First-principles data

platinum rhodium selenide PtRhSe4 in P2/m / r2SCAN+rVV10 / Re(ε) at 633 nm: 7.2 / optical dielectric constant (imaginary part, 633 nm): 19
lead cadmium platinum oxide Pb2CdPtO6 in Cmmm / r²SCAN / Re(ε) at 633 nm: 4.9 / optical dielectric constant (imaginary part, 633 nm): 4.2
magnesium platinum zinc germanide MgPt4Zn2Ge in P4/mmm / r²SCAN / Re(ε) at 633 nm: -2.8 / optical dielectric constant (imaginary part, 633 nm): 12
Nb2VRu9 in P4/mmm / r²SCAN / Re(ε) at 633 nm: -5.4 / optical dielectric constant (imaginary part, 633 nm): 35
lanthanum tin nitride La2SnN in Cccm / r2SCAN+rVV10 / Re(ε) at 633 nm: 2.1 / optical dielectric constant (imaginary part, 633 nm): 8.5
CaCu3Rh4O12 in Im-3 / r²SCAN / Re(ε) at 633 nm: 8.0 / optical dielectric constant (imaginary part, 633 nm): 8.4
ordered PtSn0.5Si0.5 in Pmmn / r²SCAN / Re(ε) at 633 nm: -8.4 / optical dielectric constant (imaginary part, 633 nm): 16
LaIrAuSn2 in P4/nmm / r²SCAN / Re(ε) at 633 nm: -1.5 / optical dielectric constant (imaginary part, 633 nm): 13
calcium thallium nitride Ca2TlN in Cmcm / r²SCAN / Re(ε) at 633 nm: 1.1 / optical dielectric constant (imaginary part, 633 nm): 8.9
Zr-Ir compound Zr5Ir3 in P63/mcm / r²SCAN / Re(ε) at 633 nm: -1.2 / optical dielectric constant (imaginary part, 633 nm): 27
ordered Mg1.5Zn3.5Al in R-3m / r²SCAN / Re(ε) at 633 nm: -27 / optical dielectric constant (imaginary part, 633 nm): 29
BaRhIn5 in P4/mmm / r²SCAN / Re(ε) at 633 nm: -13 / optical dielectric constant (imaginary part, 633 nm): 21
Ba-Ca-Sn compound BaCaSn3 in Cmce / r²SCAN / Re(ε) at 633 nm: 8.7 / optical dielectric constant (imaginary part, 633 nm): 23
Ca-Cu-Sn compound Ca3Cu2Sn3 in C2/m / r²SCAN / Re(ε) at 633 nm: -5.5 / optical dielectric constant (imaginary part, 633 nm): 14
Sc-Mg-Pt compound ScMg3Pt3 in Cmmm / r²SCAN / Re(ε) at 633 nm: -8.6 / optical dielectric constant (imaginary part, 633 nm): 13
Ca-Au-In compound Ca5AuIn4 in P4/mmm / r²SCAN / Re(ε) at 633 nm: -8.5 / optical dielectric constant (imaginary part, 633 nm): 9.3
Y-Zn-In-Al compound Y4ZnInAl2 in R-3m / r²SCAN / Re(ε) at 633 nm: -1.2 / optical dielectric constant (imaginary part, 633 nm): 29
Ca-Pt-Ag-Sn compound Ca2Pt4AgSn3 in P-4m2 / r²SCAN / Re(ε) at 633 nm: -8.6 / optical dielectric constant (imaginary part, 633 nm): 13
Sc-Mg-Pt compound ScMg8Pt6 in R-3 / r²SCAN / Re(ε) at 633 nm: -4.2 / optical dielectric constant (imaginary part, 633 nm): 13
strontium rhodium arsenide Sr2Rh5As4 in Fmmm / r²SCAN / Re(ε) at 633 nm: -0.49 / optical dielectric constant (imaginary part, 633 nm): 14
Mn7AuN2 in P4/mmm / r²SCAN / Re(ε) at 633 nm: 6.2 / optical dielectric constant (imaginary part, 633 nm): 16
Ni2SbSe2 in P63/mmc / r2SCAN+rVV10 / Re(ε) at 633 nm: 3.3 / optical dielectric constant (imaginary part, 633 nm): 20
Y-Ni-Ga compound Y2NiGa2 in C2/m / r²SCAN / Re(ε) at 633 nm: -2.9 / optical dielectric constant (imaginary part, 633 nm): 14
CaAu6In2 in C2/m / r²SCAN / Re(ε) at 633 nm: -16 / optical dielectric constant (imaginary part, 633 nm): 22
MgHf in R-3m / r²SCAN / Re(ε) at 633 nm: -0.64 / optical dielectric constant (imaginary part, 633 nm): 25
Ba2Zn2Sn in Cmmm / r²SCAN / Re(ε) at 633 nm: -1.4 / optical dielectric constant (imaginary part, 633 nm): 9.8
Co-Rh-Ir compound CoRhIr in Imm2 / r²SCAN / Re(ε) at 633 nm: -18 / optical dielectric constant (imaginary part, 633 nm): 42
Zr-Ru-Rh-Ga compound Zr3Ru2RhGa3 in P-62m / r²SCAN / Re(ε) at 633 nm: 12 / optical dielectric constant (imaginary part, 633 nm): 18
Ti-Mn-Au compound TiMnAu4 in P4/mmm / r²SCAN / Re(ε) at 633 nm: 2.5 / optical dielectric constant (imaginary part, 633 nm): 16
ScSe in P63/mmc / r²SCAN / Re(ε) at 633 nm: 1.5 / optical dielectric constant (imaginary part, 633 nm): 12
Pd-Al compound PdAl3 in P21/m / r²SCAN / Re(ε) at 633 nm: -7.9 / optical dielectric constant (imaginary part, 633 nm): 29
calcium palladium platinum germanide Ca2PdPtGe4 in Amm2 / r²SCAN / Re(ε) at 633 nm: 3.0 / optical dielectric constant (imaginary part, 633 nm): 13